Formula & Space group & Functional & Formation energy [eV/atom] \\
\hline
Th2Rh & I4/mcm & r²SCAN & -0.6 \\